Simulation summary

When hexagonal LaYCo8B2 in P6/mmm is calculated with DFT (r2SCAN), the formation energy is -0.15 eV/atom.
When C24H32N10O10Zn in P-1 is calculated with r²SCAN+rVV10, the volume is 8.9 Å³/atom.